First-principles data

gaseous Pt(CO)2(thf)⁺, doublet, cation of: dicarbonyl(tetrahydrofuran)platinum
functional: ωB97X-D3(BJ)
maximum net Hirshfeld spin population (α − β) on one metal-bound CO: 0.12
Hirshfeld spin population on the tetrahydrofuran ligand: 0.07